First-principles data

Task: estimate the rVV10 result for ReW3S7Te (space group P3m1).
Answer: theoretical band gap 0.00 eV

Task: estimate the DFT-PBEsol result for Mn3Fe2Co2 (space group R3m) (+0.5% biaxial strain in the (0001) plane).
Answer: density of states within about 0.2 eV of the Fermi level 1.497 states/eV per atom, energy relative to the unstrained cell 1.093 meV/atom and mean in-plane stress, positive in tension 3.454 GPa

Task: estimate the EAM (force field) result for FeCo2Pt (space group P4/mmm, #123).
Answer: shear modulus (Hill average) 48.39 GPa, Young's modulus (Hill average) 133.4 GPa, elastic constant C11 213.3 GPa, elastic constant C12 166.8 GPa, elastic constant C13 170.0 GPa and elastic constant C33 201.6 GPa

Q: What does DFT-PBEsol give for K2BaIrO4 (space group I-4m2, #119) (remark: doubtful: two programs disagree under PBEsol)?
A: The theoretical band gap is 0.31 eV.

Task: estimate the DD-RSH-CAM result for orthorhombic In2W3O12 (biaxial ε_∥ = +3%, (001) plane).
Answer: theoretical smallest direct gap 8.445 eV

Q: What does GFN1-xTB (tight binding) give for Ga4P3Bi (space group I-42m) (remark: without LO-TO splitting)?
A: The highest zone-center phonon frequency is 283 cm⁻¹.

Task: estimate the DFT-r2SCAN result for PdNiGe2 (space group P21/m, #11).
Answer: lattice constant a 5.543 Å, lattice constant b 3.516 Å, lattice constant c 6.052 Å, density 8.738 g/cm³, mean distance to the nearest neighbour 2.393 Å and β of the conventional cell 90.22 °

Task: estimate the r2SCAN+D3(BJ) result for ordered In0.75Ga0.25S (space group P3m1, #156).
Answer: theoretical smallest direct gap 1.284 eV